Simulation summary

## Cu(Me-amd) adsorbed on Cu(111), Me-amd: N,N'-dimethylacetamidinate
rev-vdW-DF2 results
zero-point energy change on adsorption: 0.07 eV
net Bader charge on the adsorbate: -0.26 e
work function change on adsorption (one adsorbate per 0.9 nm²): -1.43 eV
highest harmonic wavenumber of the adsorbate: 3082 cm-1

## ionization of the monoanion [PO2(OH)2]⁻ to the dianion [PO3(OH)]²⁻ and H⁺ in aqueous media
r2SCAN-D4/SMD//B3LYP-D4 with no outer waters and a literature proton hydration energy results
remark: the same calculation in ωB97M-V/SMD missed its lab check; the method's mean absolute error on like measurements is 4.0 log units
pKa at 25 °C: 13.0